First-principles data

ZrMoP (#62) by DFT-r2SCAN -> Mo quadrupolar coupling constant CQ (absolute value) 2.41 MHz, highest ν_NQR(Mo) 0.644 MHz, Vzz at the P nucleus -1.70 ×10²¹ V/m², EFG asymmetry parameter η at the P site 0.78